SrLu2O4 (strontium lutetium oxide) [Pnma, No. 62], ion: Sb3+ by r2SCAN with spin-orbit coupling, ΔSCF scaled to measurement → Sb³⁺ ¹S_0 → ³P_1 absorption energy 3.68 eV, Sb³⁺ emission energy 2.27 eV